Computed values

formula  system  method  remark  result
hydrogen–vacancy complex (one H in V_O) in amorphous InGaZnO4 quenched at a rate of 270 K ps⁻¹  averaged over 4 sites with neighbourhood 2 In + 1 Ga  HSE06 hybrid DFT  a learned potential made the glass; not checked against measurements; leaves out levels buried in the valence band; some of its traps are shallow in r2SCAN, and may ionise in a larger cell  filled Kohn-Sham defect level relative to the conduction band minimum (charge -1) -0.67 eV
interstitial H in amorphous In-Ga-Zn oxide (In:Ga:Zn = 1:3:6)  mean over sites  HSE06 (relaxed in HSE06)  a learned potential made the glass; not checked against measurements; leaves out levels buried in the valence band, so may be too shallow; some of its traps are shallow in r2SCAN, and may ionise in a larger cell  filled Kohn-Sham defect level relative to the conduction band minimum (charge -1, as a hydroxyl beside two trapped electrons) -1.14 eV